hydroxylated (0001) surface of hexagonal La₂O₃ with 10.0 OH groups per nm², C atom (bonded to N and 2 C) of intact adsorbed aniline, coverage 0.83 per nm² by r2SCAN+rVV10 (remark: one of several forms of this termination; the surface is metastable, as it has a lower form; a bond of the surface opens) → C–N bond length 1.38 Å, d(C–C) 1.40 Å, height z (z = 0 at the top heavy atom of the adsorbate-free surface) 1.5 Å